Computed values

SevenNet-0 (machine-learned potential) run on Li2O [P42/mnm] finished: formation energy from the elements = -1.8 eV per atom; vs measured: Li2O (cubic, Fm-3m): formation enthalpy -597.9 kJ/mol (298.15 K)
optB88-vdW run on W5GeSi9 [I4mm, No. 107] (remark: doubtful: it includes the strain energy of another functional's geometry) finished: formation energy from the elements = 0.0 eV per atom
PET-OMAD-S (machine-learned potential) run on Mg5Se2S2Te [Cm, No. 8] finished: formation energy from the elements = -1.2 eV per atom
TM run on ilmenite-type MgGeO3 [R-3, No. 148] finished: formation energy from the elements = -2.3 eV per atom; vs measured: MgGeO3 (phase not stated): formation enthalpy -2.5046 eV/atom (298 K)
r2SCAN+D3(BJ) run on PtTa2S2Se4 [C2/m, No. 12], freestanding sheet, thickness 1 layer finished: formation energy from the elements = -0.8 eV per atom
DFT (r2SCAN) run on In4SiGeS2Te4 [Amm2] (remark: doubtful: it includes the strain energy of another functional's geometry) finished: formation energy from the elements = -0.2 eV per atom
DFT-PBEsol run on Ti5Ru6As [Immm, No. 71] finished: formation energy from the elements = -0.7 eV per atom
DFT (r2SCAN) run on PdNb2Te6 [C2/m] (remark: doubtful: it includes the strain energy of another functional's geometry) finished: formation energy from the elements = -0.5 eV per atom